PBEsol + Landauer transport predicts that the Cu(111)/RuAl(110) interface (fcc/CsCl structure) (lower crystal first, 12:5 ratio of surface cells, max. strain 1.9%, 5° between close-packed directions of adjacent crystals) (remark: the same calculation in r2SCAN missed its lab check on sharp joins of pure metals; an idealized interface; its magnetic state is unsure) has a specific resistance of one spin channel alone (spin up) of 1.96 fΩ m² and a specific resistance of one spin channel alone (spin down) of 1.96 fΩ m².
rev-vdW-DF2 predicts that SiH3F adsorbed on the Si/Ti-terminated Ti5Si3(0001) surface (remark: the program warned about an electronic state) has a zero-point energy change on adsorption of 0.01 eV, a work function change on adsorption (one adsorbate per 1.44 nm²) of 0.47 eV and a highest harmonic wavenumber of the adsorbate of 1459 cm-1.
transition-state theory on rev-vdW-DF2//r²SCAN+rVV10 gives the reaction Ge-H* + SiHCl3 → Ge-SiHCl2* + HCl on Si0.5Ge0.5(100)-(2×1), with one H on each dimer atom (1.22 nm² cell, gas at 10 Pa) (remark: this method missed its lab check on sticking probabilities; an upper limit; one random arrangement of the alloy; other bonds change too; with estimated vibrations) a log10 of the net rate per site in s⁻¹, ignoring competing reactions (150 °C) of -15.3, a log10 of the net rate per site in s⁻¹, ignoring competing reactions (250 °C) of -12.3, a log10 of the net rate per site in s⁻¹, ignoring competing reactions (350 °C) of -10.2 and a log10 of the net rate per site in s⁻¹, ignoring competing reactions (450 °C) of -8.7.
DFT-r2SCAN gives monoclinic Hf0.5Zr0.5O2 (P21/c) (coherent with the (001) plane of the polar phase at +3% biaxial strain, in its own most stable orientation, one SQS supercell (Hf16Zr16O64)) (remark: not checked against measurements) a mean static permittivity (at fixed strain) of 19.3, a static permittivity normal to the film (at fixed strain, with its long axis in the film's plane and its twofold axis in the film's plane) of 21.3, a mean optical permittivity of 4.69, a lowest principal static permittivity (at fixed strain) of 16.4, a middle principal static permittivity (at fixed strain) of 20.1 and a highest principal static permittivity (at fixed strain) of 21.4.